Calculations on an ordered monolayer of the thiol C11H24S (R-SH → RS* + H*, R = undecyl, H* on a surface anion) on pristine (001) facet of monoclinic-phase WO$_{3}$ with rev-vdW-DF2 (remark: not checked against measurements; a small difference, which magnifies errors; at one density or more, protons moved, so the layer isn't quite the equation's product) yield an energy change per molecule added on taking the packing density from 1.84 to 3.69 per nm² (negative if energy is released) of -1.9 eV.